At the PBE0-D3(BJ) on r2SCAN+rVV10 geometries level, the reaction Si-N + H2 → Si-H + H-N of one molecule with one Si-N bond in amorphous Hf2Si2O5N2 (at one 1.68 Å bond picked as typical, with the attacked Si bonded to 2 O and 2 N, and the leaving N to 2 Si and 1 Hf at angles of 126° and 134° to the bond) (remark: a learned potential made the glass) shows a calculated zone-center band gap of the bare supercell before adding the molecule of 5.32 eV and a calculated reactant-state energy gap of the cell at the Gamma point (molecule alongside) of 5.34 eV.
At the PBE0-D3(BJ) on r2SCAN+rVV10 geometries level, the reaction La-O + HBr → La-Br + H-O of one molecule with one La-O bond in glassy LaAlO<sub>3</sub> (site picked for a low product: 2.32 Å bond, attacked La coordinated by 6 O, leaving O coordinated by 4 La at 108°, 112°, 126° to the bond) (remark: a learned potential made the glass) shows a calculated zone-center band gap of the bare supercell before adding the molecule of 6.00 eV.
According to PBE0-D3(BJ) on r2SCAN+rVV10 geometries, the reaction Zn-O + CH3OH → Zn-OCH3 + H-O of one molecule with one Zn-O bond in glassy InGaZnO<sub>4</sub> (site: one bond selected for low TS energy, length: 2.05 Å, attacked Zn neighbours: 4 O, leaving O neighbours: 2 Ga + 2 Zn, angles to the bond at O: 99°, 113°, 126°) (remark: a learned potential made the glass; the molecule falls apart with no barrier) has a calculated supercell band gap at Γ in the product state of 3.39 eV.